Computed values

* amorphous In-Ga-Zn oxide (In:Ga:Zn = 4:1:1), In atom (bonded to 7 O; to 6 O without the defect; 3.94 Å from the defect) at interstitial H (charge -1; as H on metal; nearest metals Zn at 1.7 Å, In at 1.9 Å, In at 3.1 Å, Zn at 3.2 Å and In at 3.2 Å): HSE06 on r2SCAN geometries (remark: such values missed their lab check, which had only other elements; a learned potential made the glass; usually not the lowest form at this charge) quadrupole coupling constant C_Q of ¹¹⁵In 90 MHz
* wurtzite GaN (P63mc), Si on Ga's site next to interstitial F, charge 0, Cs symmetry, local vibrational mode: the 3rd highest of 10 found about its light atoms: HSE06 at r2SCAN's lattice (remark: further local modes may be missing; may lie within the host's longitudinal optical band) wave number within the harmonic approximation 781 1/cm
* 2H-WSe2, substitutional nitrogen impurity at the selenium site (N_{Se}), total magnetic moment 1 μB for q = 0 and 0 μB for q = -1: r²SCAN total mass-weighted distortion ΔQ (0/-1) 0.65 amu^½ Å, largest single-atom relaxation between charge states 0 and -1 0.03 Å
* decomposition of Ni(CO)4* to Ni(CO)3* + CO* on N(CH3)2-covered Ni/Si-terminated NiSi(111) at 2.6 N(CH3)2/nm², cell cross-section 1.16 nm^2: rev-vdW-DF2 (remark: this method missed its lab check on clean surfaces' barriers; the layer rearranges into a higher form than its reference, and a lower one may exist) activation energy from the adsorbed reactant 0.28 eV
* F⁻-induced rupture of the Si–Si bond in the model silicon cluster SiHF2-SiH3 in water with NH4⁺ present, 3 extra explicit H2O, [preassociated etchant] = 1 M, associative mechanism: LC-ωPBE-D3(BJ)/SMD//B3LYP-D4 (remark: this method missed its lab check; the change with temperature is unreliable) decadic logarithm of the Eyring–Polanyi rate per bond in s⁻¹ at 80 °C with the pre-formed etchant complex at 1 mol dm⁻³ -0.3
* the aqueous cleavage of the Si-N bond of Si(NH2)2F-N(SiH3)2 (a cluster model of silicon nitride) by water (helped by NH3), 3 further explicit waters, etchant at 1 mol/L, associative path: LC-ωPBE-D3(BJ)/SMD//B3LYP-D4 (remark: this method missed its lab check; the change with temperature is unreliable; probably overstates the barrier, as another protonated group would leave first; ωB97M-V's Si-N barriers are far below those from measured etch rates) lg(k/s⁻¹) per bond from Eyring theory at 80 °C and c(etchant) = 1 mol/L 2.1
* P on Si's site with added H near the interface of nitrided SiO2 on 4H-SiC(11-20), site 2.2 Å into 4H-SiC from slab interface 1: HISS (remark: one site in one model; a metastable level in HSE06; its depth differs with its charge; the same calculation in HSE06 missed its lab check) (+2/+1) charge transition level above the VBM of 4H-SiC 2.99 eV, (+1/0) charge transition level above the VBM of 4H-SiC 2.12 eV
* TaN (P-62m), Ti on Ta's site, the lowest of the inequivalent sites: r²SCAN Bader charge on Ti 1.74 e, μ(Ti) 0 μ_B, relaxation volume ΔV_rel -2.3 Å3, shortest titanium-nitrogen distance 2.16 Å
* Zn(C6H8N3O2)(H2O)3⁺ (aq), octahedral, singlet, ligand bound by 1 amine N, 1 carboxyl O and 1 ring N, protonated at ring N; ligand, in any protonation state: L-histidinate: ωB97M-V/SMD//B3LYP-D4 with 12 explicit outer waters total IAO charge on the outer water molecules 0.10 e
* cubic Y2O3 (Ia-3, #206), substitutional zirconium impurity at the yttrium site (Zr_{Y}), charge -1, on the Y site with 6 O at 2.25 to 2.33 Å, atom: Zr with 6 O at 2.11 to 2.74 Å, part of the defect: r²SCAN ground-state Bader charge of Zr 1.79 e
* a-Co35Mo65, MQ structure, ferromagnetic initial magnetization: LDA on PBEsol geometries (remark: a learned potential made the glass) average size of the atomic magnetic moments 0.00 μ_B, largest local magnetic moment magnitude 0.06 μ_B
* SiH(CH3)3 adsorbed on Ir(111) precovered with 7.8 Cl per nm², 1.03 nm² cell: r2SCAN+rVV10//rev-vdW-DF2 (remark: the same calculation in rev-vdW-DF2 missed its lab check on clean surfaces; the search may have missed a lower arrangement of the layer) energy of adsorption (negative = exothermic) -0.36 eV
* the reaction Al(CH3CH(CH2)CH3)(EtCp)* → Al(EtCp)* + CH3CH(CH2)CH3* on Al-terminated RuAl(100): r2SCAN+rVV10//rev-vdW-DF2 (remark: this method puts whole depositions too far uphill) ΔE_rxn (species adsorbed separately) 0.47 eV
* the sublimation 2 ZnBr2(s) → Zn2Br4(g), framework structure, space group I41/acd, 16 formula units per primitive cell: r2SCAN+rVV10//rev-vdW-DF2 (remark: the same calculation in rev-vdW-DF2 missed its lab check on differences between like compounds) electronic sublimation energy (no vibrational corrections) 204.0 kJ/mol, molar enthalpy of sublimation at T = 298 K 199.1 kJ/mol
* second transition state in the aqueous cleavage of the Si-Si bond of SiH2F-SiH3 (a cluster model of silicon) by OH⁻ with N(CH3)4⁺, 3 further explicit waters, etchant at 1 mol/L, its parts already together, associative path; at this point: Si-Si breaks and H transfer: B3LYP-D4/C-PCM Si–Si(leaving group) distance 3.399 Å, abs(ν_imag) 78 1/cm
* O3 adsorbed on zinc-blende ZnS(110), with one H2S for each top Zn, a third of them split into SH and H, coverage 0.82 per nm², intact: ωB97M-V//r2SCAN+rVV10 (remark: not checked against measurements; at best metastable, as a reacted form is lower in r2SCAN+rVV10) adsorption energy, defined as E(adsorbate/surface) − E(surface) − E(free adsorbate) -0.06 eV
* O_i point defect near the interface of a-La2O3 on a-SiO2, 4.4 Å into the amorphous La2O3 from interface 1, bonded to 2 La + 1 Si at charge +2, bonded to 2 La + 1 Si at charge -2, Fermi level at the VBM of amorphous La2O3, against O2 molecules: HSE06 (remark: one site in one model; includes a wider rearrangement of the stack; the defect moves or rebonds away from this site; not checked against measurements) formation energy for a defect charge of -1 2.20 eV
* MoC (P-6m2, #187), V dissolved, rich limits from the elemental reference phases or the onset of spontaneous vacancy formation, neglecting secondary compound phases: r²SCAN (remark: not checked against measurements) activation energy for interstitial diffusion at equilibrium under Mo-rich conditions, referenced to the most stable site 8.18 eV, activation energy for interstitial diffusion at equilibrium under C-rich conditions, referenced to the most stable site 8.61 eV
* O elimination from adsorbed MoO2(acac)2, giving MoO(acac)2* and O*, on Mo(110) at an Zn precoverage of 14.3 nm⁻², 1.75 nm² cell, acac: acetylacetonate: optB88-vdW//rev-vdW-DF2 (remark: the same calculation in rev-vdW-DF2 missed its lab check on clean surfaces' barriers; it binds differently on the clean surface) transition-state destabilization relative to the clean surface, both energies referenced to the gas (positive = less stable) 5.10 eV
* rhombohedral YOF (R-3m), Cr on Y's site: HSE06 dNN(Cr–O) at q = +3 1.61 Å, off-centre displacement of the Cr atom at charge +3 0.75 Å, dNN(Cr–O) at q = +2 1.65 Å, off-centre displacement of the Cr atom at charge +2 0.70 Å, dNN(Cr–O) at q = +1 1.77 Å, off-centre displacement of the Cr atom at charge +1 0.60 Å
* amorphous In2O3, O atom (bonded to 3 In; 3.18 Å from the defect) at an O vacancy with one H 3.3 Å away (charge -1; as H on metal; the missing O was bonded to 3 In; the metals nearest to the vacant site are In at 1.4 Å, In at 1.9 Å, In at 2.3 Å, In at 3.1 Å and In at 3.8 Å): r²SCAN (remark: not checked against measurements; a learned potential made the glass; metals trap two of the electrons, and in HSE06 such forms are almost never as stable as charge +1; without the cell's charged background, about 0.2 eV higher per unit of positive charge; with the core hole its sign may differ) O 1s XPS binding energy shift (initial-state approximation) referenced to the mean of all O sites in the defect-free film -0.06 eV, O 1s binding energy shift in the initial-state approximation, relative to the same atom without the defect -0.06 eV
* amorphous Al2O3/amorphous InGaZn4O7 heterostructure, O atom (bonded to 3 Al at 1.78 to 1.85 Å; 5.7 Å from the defect's centre; 2.4 Å into the amorphous Al2O3 from the interface) at interstitial O (charge -2; 0.3 Å into the amorphous Al2O3 from the interface) in a stack: r2SCAN ΔSCF on HSE06 geometries (remark: atoms' shifts narrowly missed their lab check; one small model of the interface; includes a wider rearrangement of the stack; atoms move off their sites) O 1s BE shift (reference: mean peak position inside the amorphous Al2O3, defect absent) -0.71 eV
* α-quartz GeO2, nitrogen–yttrium defect pair (N_{O}–Y_{Ge}), charge +1, spin 1/2, about C1 symmetry, nucleus: N with 1 O at 1.33 Å, 1 Ge at 1.89 Å and 1 Y at 2.37 Å, part of the defect and with the most spin: DD-PBE0 on HSE06 geometries (remark: a lower, rearranged state exists) isotropic hyperfine parameter A_iso of ¹⁴N 33.0 MHz, dipolar hyperfine coupling T of ¹⁴N (A∥ = A_iso + 2T) 36.4 MHz, Voronoi spin population of the atom 0.703 electrons
* C (Fd-3m), Mg on C's site next to a vacancy of C, charge -3, spin 1/2, about Ci symmetry, nucleus: C with 3 C at 1.49 to 1.51 Å and 1 Mg at 2.06 Å, 2.75 Å from the atom with the most spin, mean of 2 alike: HSE06 isotropic ¹³C hyperfine coupling constant 70.9 MHz, ¹³C anisotropic hyperfine parameter b (A∥ = a + 2b) 19.9 MHz, Voronoi spin population of the atom 0.172 electrons, integrated s spin density inside the atomic PAW sphere 0.013 electrons, p-orbital spin population in the atom's PAW sphere 0.108 electrons